Calculated properties

## gaseous Sn(OEt), name: ethoxotin
ωB97M-V//ωB97X-D3(BJ) results
proportion of Sn 5p character in the extra electron's orbital in the optimised anion structure: 93 %
proportion of O 2p character in the extra electron's orbital in the optimised anion structure: 5 %
rms radius of the anion orbital holding the extra electron after geometry relaxation: 2.2 Å

## gaseous SnI2, name: tin diiodide
ωB97M-V//ωB97X-D3(BJ) results
proportion of Sn 5p character in the extra electron's orbital in the optimised anion structure: 84 %
proportion of I 5p character in the extra electron's orbital in the optimised anion structure: 13 %
rms radius of the anion orbital holding the extra electron after geometry relaxation: 2.2 Å

## gaseous SnH3(SiH3), name: trihydrido(silyl)tin
ωB97M-V//ωB97X-D3(BJ) results
remark: the ion is at best metastable
proportion of Sn 5p character in the extra electron's orbital in the optimised anion structure: 27 %
proportion of Si 3p character in the extra electron's orbital in the optimised anion structure: 24 %
proportion of H 1s character in the extra electron's orbital in the optimised anion structure: 21 %
proportion of Sn 5s character in the extra electron's orbital in the optimised anion structure: 14 %
proportion of Si 3s character in the extra electron's orbital in the optimised anion structure: 10 %
rms radius of the anion orbital holding the extra electron after geometry relaxation: 2.6 Å

## gaseous SnMeBr, name: bromo(methyl)tin
ωB97M-V//ωB97X-D3(BJ) results
proportion of Sn 5p character in the extra electron's orbital in the optimised anion structure: 92 %
proportion of Br 4p character in the extra electron's orbital in the optimised anion structure: 5 %
rms radius of the anion orbital holding the extra electron after geometry relaxation: 2.1 Å

## gaseous SnMe2(iPr), name: isopropyldimethyltin
ωB97M-V//ωB97X-D3(BJ) results
proportion of Sn 5p character in the extra electron's orbital in the optimised anion structure: 53 %
proportion of Sn 5s character in the extra electron's orbital in the optimised anion structure: 20 %
proportion of C 2p character in the extra electron's orbital in the optimised anion structure: 15 %
proportion of H 1s character in the extra electron's orbital in the optimised anion structure: 7 %
rms radius of the anion orbital holding the extra electron after geometry relaxation: 2.1 Å

## gaseous SnMe2Br2, name: dibromodimethyltin
ωB97M-V//ωB97X-D3(BJ) results
proportion of Sn 5p character in the extra electron's orbital in the optimised anion structure: 34 %
proportion of Br 4p character in the extra electron's orbital in the optimised anion structure: 29 %
proportion of Sn 5s character in the extra electron's orbital in the optimised anion structure: 23 %
proportion of C 2p character in the extra electron's orbital in the optimised anion structure: 7 %
rms radius of the anion orbital holding the extra electron after geometry relaxation: 2.3 Å

## gaseous SnH2I, name: dihydridoiodotin
ωB97M-V//ωB97X-D3(BJ) results
proportion of Sn 5p character in the extra electron's orbital in the optimised anion structure: 49 %
proportion of Sn 5s character in the extra electron's orbital in the optimised anion structure: 20 %
proportion of I 5p character in the extra electron's orbital in the optimised anion structure: 16 %
proportion of H 1s character in the extra electron's orbital in the optimised anion structure: 13 %
rms radius of the anion orbital holding the extra electron after geometry relaxation: 2.1 Å